| Compound | Case | Theory | Remark | Result |
|---|---|---|---|---|
| In-Zn-O in the amorphous phase (In:Zn at. ratio 1:2) | Zn atom (bonded to 4 O at 1.95 to 2.02 Å), undefected host, quenched structure no. 6 | r²SCAN | such values missed their lab check; a learned potential made the glass | nuclear quadrupole coupling constant C_Q of ⁶⁷Zn -15.7 MHz; EFG tensor asymmetry 0.17 |
| amorphous In-Zn oxide (In:Zn = 1:3) | Zn atom (bonded to 4 O; 3.10 Å from the defect) at interstitial H (charge -1; as H on metal; nearest metals Zn at 1.6 Å, In at 1.9 Å, Zn at 2.7 Å, Zn at 3.0 Å and Zn at 3.1 Å) | LAK on r²SCAN geometries | such values missed their lab check; a learned potential made the glass; usually not the lowest form at this charge; the sign means little, as η is near 1 | nuclear quadrupole coupling constant C_Q of ⁶⁷Zn -11.8 MHz |
| Ga-Zn-O in the amorphous phase (Ga:Zn at. ratio 1:2) | Zn atom (bonded to 4 O; 3.97 Å from the defect) at an O vacancy holding two H (charge +2; as one H on metal and a hydroxyl; the missing O was bonded to 4 Zn; nearest metals Zn at 1.8 Å, Zn at 1.9 Å, Zn at 2.1 Å, Zn at 2.4 Å and Zn at 3.4 Å) | HSE06 on r²SCAN geometries | such values missed their lab check; a learned potential made the glass | nuclear quadrupole coupling constant C_Q of ⁶⁷Zn 35.3 MHz |
| Ga-Zn-O in the amorphous phase (Ga:Zn at. ratio 1:5) | Zn atom (bonded to 4 O at 1.87 to 2.07 Å), undefected host, quenched structure no. 6 | HSE06 on r²SCAN geometries | such values missed their lab check; a learned potential made the glass; the sign means little, as η is near 1 | nuclear quadrupole coupling constant C_Q of ⁶⁷Zn -23.3 MHz |
| amorphous In-Ga-Zn oxide (In:Ga:Zn = 2:1:3) | Zn atom (neighbours O at 1.84, 1.85 and 1.96 Å; nearest metal In at 3.03 Å; 2.2 Å from the defect) at an O vacancy (charge +2; the missing O was bonded to 1 Ga and 3 Zn; nearest metals Zn at 2.2 Å, Ga at 2.2 Å, Zn at 2.2 Å, Zn at 2.6 Å and Ga at 3.2 Å) | r²SCAN | such values missed their lab check; a learned potential made the glass; includes a lasting rearrangement of the glass | nuclear quadrupole coupling constant C_Q of ⁶⁷Zn 58.3 MHz; EFG tensor asymmetry 0.41 |